r2SCAN+rVV10 predicts that tetragonal InZn2Mg(111) surface (space group P4/mmm) has an E_vac − E_F of 4.0 eV.

r2SCAN gives CaCu5-type Ni5La(20-21) surface (space group P6/mmm) an E_vac − E_F of 3.7 eV. In the lab, Ni5La (phase not stated) shows a work function of 3.47 eV (1200 to 1450 K, thermionic, at maximum emission current, thermionic emission).

r2SCAN+rVV10 gives cubic Rh3ZrB(110) surface (space group Pm-3m) an E_vac − E_F of 4.1 eV.

PBEsol predicts that the (10-13) surface of V2InN (space group P63/mmc) has an E_vac − E_F of 4.3 eV.

r2SCAN gives orthorhombic InAg(210) surface (space group Pnma) an E_vac − E_F of 4.2 eV.

LDA predicts that orthorhombic Pt2Pd3La(041) surface (space group Cmmm) has an E_vac − E_F of 4.5 eV.

r2SCAN predicts that the (103) surface of HfCuSiAs (space group P4/nmm) has an E_vac − E_F of 4.3 eV.

r2SCAN+rVV10 gives monoclinic PtNb2Te6(001) surface (space group C2/m) an E_vac − E_F of 5.2 eV.

r2SCAN predicts that the (001) surface of Nd2Nb3Si4 (space group Pnma) has an E_vac − E_F of 3.8 eV.

r2SCAN predicts that tetragonal Nb2B(001) surface (space group I4/mcm) has an E_vac − E_F of 4.9 eV.

r2SCAN predicts that orthorhombic CoWSi(112) surface (space group Pnma) has an E_vac − E_F of 4.7 eV.

r2SCAN gives orthorhombic CdPt3(100) surface (space group Cmmm) an E_vac − E_F of 4.8 eV.